trigonal Ni₂Al₃ (P3̄m1, #164), F at a vacancy of Ni near Ni on Al's site, replacing one 1a Al atom by RPBE (remark: not checked against measurements) → formation energy relative to that of off-center F on Al's site, at the 1a Al site -0.74 eV
beta-gallium oxide, nearest-neighbor Vac_O–C_O pair, 3-fold Ga-coordinated O site (mean distance 1.91 Å) and 4-fold Ga-coordinated O site (mean distance 2.01 Å), total magnetic moment 0 μB for q = 0 and 1 μB for q = -1 by HISS (remark: one charge is never the lowest (negative U); one vibration describes it poorly; the host also self-traps holes; from an extrapolated curve; such barriers missed their lab check, and real ones can be far lower) → non-radiative hole-capture barrier by Marcus theory, starting from charge state -1 0.58 eV
SiC (P63mc), interstitial Ni at the C core of the Frank partial of vacancy type, 4H polytype, Burgers vector 1/4[0001], line along ⟨11-20⟩, fault plane (0001), lowest core structure found, one defect per 12.3 Å of line by r2SCAN → Ni nearest-neighbour distance at the dislocation core (q = 0) 2.00 Å, Löwdin charge on Ni at the dislocation core in charge state 0 0.74 e, distance of the lowest-energy site from the dislocation core centre, charge state 0 1.4 Å, excess Voronoi volume, in the undecorated dislocation core, of the lowest-energy site for defect charge 0 1.8 %
homogeneous gas reaction in which AlH(CH₃)₂ and SiH₄ swap ligands to yield AlH₂(CH₃) and SiH₃CH₃ by transition-state theory with Eckart tunneling on PBE0-D3(BJ)//ωB97X-D3(BJ) (remark: not checked against measurements) → log10 k at 100 °C (high-pressure limit, k in cm³ molecule⁻¹ s⁻¹) -25.3, log10 k at 200 °C (high-pressure limit, k in cm³ molecule⁻¹ s⁻¹) -22.8, log10 k at 300 °C (high-pressure limit, k in cm³ molecule⁻¹ s⁻¹) -21.2, log10 k at 400 °C (high-pressure limit, k in cm³ molecule⁻¹ s⁻¹) -20.0
hydroxylated α-cristobalite SiO₂(101) (single silanols, 4.9 OH/nm²), O atom (in C4H10GaO3; bonded to 2 O) of the adsorbed product of the step O-GaEt2* + O3 → O-GaEt(OOOEt)* (earlier: GaEt3 binds at O-H and loses Et as C2H6), adsorbate coverage of 0.61 per nm² by PBEsol ΔSCF on r2SCAN+rVV10 geometries (remark: not checked against measurements; the product may have lower forms; less sure, as electrons probably drifted into a level that the hole pulls down) → O 1s BE shift relative to gas-phase O₃, O bonded to 2 O -7.31 eV
reaction RuCl* → Ru* + Cl* on Ru/Si-terminated CsCl-type RuSi(110) precovered with 14.4 Si per nm², slab area 0.97 × 10⁻¹⁴ cm² per cell by harmonic transition-state theory on RPBE//rev-vdW-DF2 (remark: the surface itself rearranges) → log10 of the reverse rate constant in s⁻¹ at 300 °C, per site at unit coverages 8.9
β-Si3N4(0001) with 6.0 NH2 and 6.0 NH per nm², reaction N-TaCl4* + N2H4 → N-TaCl3(NHNH2)* + HCl (co-reactant's ligand exchange; following N-H* + TaCl5 → N-TaCl4* + HCl; the grafted Ta is bonded to one N of the surface; one surface proton has also moved), 1.50 nm² cell by HSE06-D3(BJ)//r2SCAN+rVV10 (remark: not checked against measurements) → binding energy of the reactant to the surface (negative if bound) -0.91 eV, reaction energy from separated reactants to separated products at the most favorable site found 0.53 eV
cubic ruthenium aluminide (Pm3̄m, #221), cadmium diffusion by exchange with a vacancy, on the Al sublattice, in a pair with one Al vacancy by PBEsol on r2SCAN geometries (remark: not checked against measurements; a structure wasn't relaxed in its final electronic state; an upper bound; activation energies built on it missed their lab check) → E_m (3D) 3.60 eV, highest transition-state energy among the impurity hops, referenced to the ground-state impurity–vacancy complex 3.60 eV
amorphous indium-zinc oxide (1:3 In:Zn), O atom (neighbours Zn at 1.95 Å (which has 4 O), Zn at 2.14 Å (5 O), In at 2.24 Å (5 O), In at 2.27 Å (6 O)), non-defective cell, melt-quench realization 6, spectrum broadened by 1 eV, photon energies calibrated using the experimental ZnO peak by r2SCAN with a full core hole (remark: such values missed their lab check; a learned potential made the glass) → photon energy at which the O K-edge absorption cross section first reaches 0.25 Mb 531.56 eV, normalized first moment of the O K-edge XAS spectrum over 528–548 eV 537.93 eV, 1st peak energy in O K-XANES (of 4 peaks) 533.6 eV, E_peak (O K-edge XAS, 2nd of 4 peaks) 535.0 eV, hν at O K-edge XAS peak 3 of 4 537.0 eV, O K-edge XAS peak position (4th of 4 peaks) 541.3 eV
wurtzite gallium nitride (P6₃mc, #186), nearest-neighbor Fᵢ–Cd_Ga pair, charge -1, C1 but nearly Cs symmetry, local vibrational mode: the 2nd highest of 8, mostly of atoms other than the defect's F by r2SCAN → harmonic vibrational wavenumber 790 cm-1, harmonic frequency ω with nitrogen-15 substituted for one nitrogen-14 atom at a distance of 2.33 Å from the defect's fluorine 771 cm-1
Eu-doped m-HfO₂ (P21/c), 18.8 cat% Eu, with 4.69% compensating O vacancies, unstressed, disorder represented by a single Hf₂₆Eu₆O₆₁ quasirandom cell by r2SCAN → mean static dielectric constant at fixed strain 17.6, ε_min^S (static, smallest principal value) 15.5, intermediate principal component of the static permittivity tensor (clamped) 18.2, highest principal component of the static clamped-strain permittivity 19.1
the aqueous cleavage of the Si-N bond of SiF2-NH in the ring SiF2NH(SiH2NH)3 (a cluster model of silicon nitride) by HF2⁻, 3 further explicit waters, etchant at 1 mol/L, associative path by ωB97M-V/SMD//B3LYP-D4 (remark: this method missed its lab check) → electronic energy of the third transition state (formation of the Si–O bond) with respect to the isolated reactants -54.1 kJ mol⁻¹, electronic energy ΔE of the fourth reaction intermediate (adduct) referenced to infinitely separated reactants -68.7 kJ mol⁻¹, electronic energy of the fourth transition state relative to the separated reactants (Si-N breaks and H transfer) -56.9 kJ/mol, electronic energy change from the isolated reactants to the product complex -150.6 kJ mol⁻¹
monoclinic IGZO (P2/m, #10), nearest-neighbor N_O–N_O pair, Ga and Zn ordered in rows, charge -1, spin 1/2, on the O site with 2 Ga and 2 Zn at a mean 2.03 Å and the O site with 2 Ga and 2 Zn at a mean 2.03 Å, about C1 symmetry, nucleus: N with 2 Ga at 1.86 to 1.87 Å and 2 Zn at 1.94 to 2.07 Å, part of the defect, 3.32 Å from the atom with the most spin by r2SCAN on HSE06 geometries → quadrupolar coupling constant C_Q for nitrogen-14 -1.57 MHz, local spin population from Voronoi analysis 0.010 electrons
diamond cubic silicon, nearest-neighbor Se_Si–In_Si pair, charge 0, spin 1/2, about C3v symmetry, nucleus: Si with 4 Si at 2.35 to 2.36 Å, 5.82 Å from the atom with the most spin, mean of 6 alike by HSE06 (remark: probably depends on the cell's size; the isotropic part lacks core polarization) → ²⁹Si isotropic hyperfine coupling constant -19.6 MHz, ²⁹Si dipolar hyperfine coupling T (A∥ = a_iso + 2T) -0.56 MHz
gaseous Ru(allyl)Br(CO)2, name: (allyl)bromodicarbonylruthenium by G0W0@ωB97X-D3(BJ)//ωB97X-D3(BJ) (remark: not checked against measurements) → binding energy of occupied level 19 counted down from the HOMO, degenerate levels counted once 26.1 eV, binding energy of occupied level 20 counted down from the HOMO, degenerate levels counted once 35.0 eV
fluorinated Y₂O₃(111) (bixbyite) with 3.1 μ-F per nm², recoil ejection of O from the surface, O atom 0.55 Å below the topmost atom, with 3 O-Y bonds to the surface, 10.79 eV recoil along the outward surface normal, 1.94 nm² cell, 0 K, single trajectory by r2SCAN molecular dynamics → m(O) within the atomic spheres at t = 4.78 fs 0.00 μ_B, m(O) within the atomic spheres at t = 9.93 fs 0.00 μ_B, m(O) within the atomic spheres at t = 14.83 fs 0.00 μ_B, m(O) within the atomic spheres at t = 21.88 fs 0.68 μ_B, m(O) within the atomic spheres at t = 30.25 fs 0.94 μ_B, m(O) within the atomic spheres at t = 38.07 fs 1.00 μ_B
NH₃-mediated hydrolytic cleavage of the silicon–hydrogen bond of SiH₂(SiH₃)-H (a molecular model of silicon) in water, 1 M etchant, 3 more waters treated explicitly, associative channel by LC-ωPBE-D3(BJ)/SMD//B3LYP-D4 (remark: this method missed its lab check; the change with temperature is unreliable) → log10 of the pseudo-first-order Eyring rate constant per bond in s⁻¹ at 80 °C and 1 mol/L etchant -1.8
otherwise H-terminated Si(110), reaction I* + H* → HI(g) (recombinative desorption) at two top atoms that face each other across a trough (Si-I and Ge-H), slab model with a 1.25 nm² lateral cell by r2SCAN+rVV10 (remark: not checked against measurements) → E_rxn to fully separated products 2.89 eV
hexagonal lanthanum oxide, Ge_La center, charge -2, spin 1/2, about C1 symmetry, nucleus: O with 3 La at 2.24 to 2.33 Å, 2.66 Å from the atom with the most spin by HSE06 (remark: this charge is never the stable one) → p-projected spin magnetization within the atom's PAW sphere 0.025 electrons
amorphous Ga-Zn oxide (Ga:Zn = 1:1), Ga atom (with a share of the trapped electrons; neighbours O at 1.84, 1.97 and 1.98 Å; nearest metal Zn at 2.65 Å; 1.62 Å from the defect) at an O vacancy (charge 0; the missing O was bonded to 1 Ga and 3 Zn; nearest metals Zn at 1.6 Å, Ga at 1.6 Å, Zn at 1.8 Å, Ga at 3.0 Å and Zn at 3.0 Å) by HSE06 ΔSCF on r2SCAN geometries (remark: not checked against measurements; a learned potential made the glass) → E_B(Ga 2p) − ⟨E_B(Ga 2p, defect-free film)⟩ -0.19 eV
HZO (Pc, #7), nearest-neighbor Vac_O–La_Hf pair, polar orthorhombic phase, Hf and Zr in alternate (001) planes, charge +2, spin 1/2, on the O site with 2 Hf and 1 Zr at a mean 2.11 Å, about C1 symmetry, nucleus: Zr with 7 O at 2.05 to 2.23 Å, 3.16 Å from the atom with the most spin by PBEsol on HSE06 geometries (remark: the defect's images may have set the spin's place; the isotropic part is numerically unsure by about 3 MHz; the isotropic part lacks core polarization) → ⁹¹Zr isotropic hyperfine coupling constant 3.32 MHz
amorphous In-Ga-Zn-O (In:Ga:Zn = 2:1:3), O atom (neighbours Zn at 1.92 Å (which has 4 O), Zn at 1.94 Å (4 O), Zn at 1.97 Å (5 O), Zn at 1.98 Å (4 O)), non-defective cell, melt-quench realization 7, spectrum broadened by 1 eV, photon energies calibrated using the experimental ZnO peak by r2SCAN with half a core hole (remark: not checked against measurements; a learned potential made the glass) → oxygen K-edge photoabsorption cross section at peak 1 of 3 0.70 Mb, O K-edge XAS peak cross-section (peak 2 of 3) 1.06 Mb, peak absorption cross section σ_peak at the oxygen K edge (3rd peak out of 3) 1.01 Mb
amorphous In-Ga-Zn-O (In:Ga:Zn = 2:1:2), O atom (bonded to 2 Ga and 1 Zn at 1.84 to 1.93 Å), defect-free, melt-quenched sample 6 by LAK on r2SCAN geometries (remark: such values missed their lab check; a learned potential made the glass) → ¹⁷O quadrupole coupling constant (C_Q) 4.39 MHz
aqueous Si–Si hydrolysis of the silicon model cluster Si(SiH₃)(OH)₂–SiH₃, no extra explicit H2O, [etchant] = 1 M, direct route, no adduct by PBE0-D3(BJ)/SMD//B3LYP-D4 (remark: this method missed its lab check; the change with temperature is unreliable) → log₁₀(k_TST/s⁻¹) per bond (pure H₂O, 80 °C) -8.3, log₁₀(k_TST/s⁻¹) per bond (pure H₂O, 160 °C) -5.2
cubic gallium antimonide (F4̄3m, #216), tensile loading in the [100] direction, uniaxial stress state by PBEsol → true stress at 15% tensile strain 8.82 GPa, true stress at 17.5% tensile strain 9.84 GPa, true stress at 20% tensile strain 10.6 GPa, true stress at 22.5% tensile strain 11.3 GPa, true stress at 25% tensile strain 11.7 GPa, true stress at 27.5% tensile strain 11.6 GPa
alpha-Al2O3 (R-3c), Au on Al's site, charge +1, spin 1/2, about C1 symmetry, nucleus: O with 3 Al at 1.87 to 2.02 Å and 1 Au at 1.98 Å, 1.98 Å from the atom with the most spin by r2SCAN on HSE06 geometries → quadrupolar coupling constant χ of oxygen-17 -7.59 MHz, local spin population from Voronoi analysis 0.027 electrons
reaction Ir(CH2CHCHCH2)(Cp)* → Ir(CH2CHCHCH2)* + (Cp)* on Ir(111) precovered with 7.4 O per nm², slab area 1.61 × 10⁻¹⁴ cm² per cell by RPBE//rev-vdW-DF2 (remark: any barrier to entering the layer is left out; DFT didn't follow the whole path) → transition-state energy referenced to the vapour-phase reactant 1.93 eV
amorphous In-Ga-Zn-O (In:Ga:Zn = 3:2:1), O atom (neighbours Ga at 1.82 Å (which has 4 O), Ga at 1.93 Å (4 O), In at 2.08 Å (5 O); 2.7 Å from the defect) at an O vacancy (charge +2; the missing O was bonded to 2 In and 1 Ga; nearest metals In at 2.0 Å, In at 2.4 Å, Ga at 2.6 Å, Ga at 3.0 Å and Ga at 3.4 Å), broadening of 1 eV, energy axis shifted so the ZnO peak matches experiment by r2SCAN with a full core hole (remark: such values missed their lab check; a learned potential made the glass) → photon energy at which the O K-edge absorption cross section first reaches 0.25 Mb 532.61 eV, normalized first moment of the O K-edge XAS spectrum over 528–548 eV 538.56 eV, 1st peak energy in O K-XANES (of 3 peaks) 534.4 eV, E_peak (O K-edge XAS, 2nd of 3 peaks) 536.6 eV, hν at O K-edge XAS peak 3 of 3 543.6 eV
hydroxylated bixbyite In2O3(111), with 3.4 bridging OH per nm², reaction O-H* + SnCl4 → O-SnCl3* + HCl (first ligand exchange), 1.78 nm² cell by transition-state theory on RPBE//r2SCAN+rVV10 (remark: r2SCAN+rVV10 missed its lab check on barriers; a lower path may exist) → log10 r (r in s⁻¹ per free site), from the gas phase at 1 Torr and 400 °C -6.3, log k (base 10, s⁻¹) referenced to the adsorbed state, T = 100 °C -1.2, log k (base 10, s⁻¹) referenced to the adsorbed state, T = 200 °C 1.9
HfO2 (Pca21), C on O's site next to Si on Hf's site, charge +1, spin 1/2, on the O site with 4 Hf at a mean 2.18 Å, about C1 symmetry, nucleus: Hf with 7 O at 2.01 to 2.36 Å, 3.23 Å from the atom with the most spin by DD-PBE0 on HSE06 geometries (remark: the electron may be partly the host's own) → local spin population from Voronoi analysis 0.009 electrons
bare monoclinic ZrO2(-111), Cl atom (bonded to Si; 1.9 Å above the adsorbate-free surface's top heavy atom) of intact adsorbed SiCl4, coverage 0.75 per nm² by r2SCAN+rVV10 (remark: at best metastable, as a reacted form is lower) → interatomic distance between bonded Cl and Si atoms 2.12 Å
HI adsorbed on Mo(110) precovered with 1.1 PhMe per nm², 1.75 nm² cell by RPBE//rev-vdW-DF2 (remark: the same calculation in rev-vdW-DF2 missed its lab check on clean surfaces) → adsorption energy ΔE_ads (exothermic negative) -0.21 eV